Simulation summary

At the r2SCAN+D3(BJ) level, Ca2AgN (Cmcm) shows a ΔH_f of -0.74 eV per atom.
According to HSE12, a (11-20)-oriented NaF3 surface (R-3m) (3.7 Å slab) has a theoretical band gap E_g of 5.30 eV.
At the HSE06 level, the point defect Zn_Pd (12-fold site) in Pd5InSb (P4/mmm) (on 1 of 20 sublattice sites) (remark: doubtful: it includes the strain energy of another functional's geometry) shows an energy of substitution of 0.71 eV.
According to HSE06, Li2TlAsSe2S2 (Fmm2) has a theoretical band gap E_g of 1.98 eV.
At the SOGGA level, FrAgSnCl4F2 (C2) shows an effective mass of electrons of 0.72 mₑ.
According to HSE06, the point defect Se_P (site 2 of 2) in Ga4NP3 (Pmm2) (on 1 of 12 sublattice sites) (remark: doubtful: it includes the strain energy of another functional's geometry) has an energy of substitution of 0.32 eV.
According to HSE06, the point defect C_N (site 3 of 5) in YSc7N8 (P4/mmm) (12.5% C-doped) has a theoretical E_gap (HOMO-LUMO) of 0.000 eV.
According to optB86b-vdW, Ga substituting for Sn in Tl2Sn2S3 (C2/c) (1 in 8) (remark: doubtful: it includes the strain energy of another functional's geometry) has an energy of substitution of 1.01 eV.
According to PBEsol, the point defect V_Ge (q = 0) in Hf2TaGe2 (P4/mbm) (30-atom host supercell) has a density of states within about 0.4 eV of the Fermi energy of 0.561 states/eV per atom.
According to r2SCAN+rVV10, the (100) surface of BaRuP (P4/nmm) (8.1 Å film) has a WF of 3.04 eV.
At the r2SCAN level, a (100)-oriented MoPtNi2 surface (I-4m2) (3.6 Å slab) shows a density of states within about 0.2 eV of the Fermi energy of 1.175 states/eV per atom.
According to r2SCAN, the point defect V_In (q = 0) (site 2 of 4) in In6NAs5 (Cm) (36-atom host supercell) has a theoretical E_gap (HOMO-LUMO) of 0.000 eV.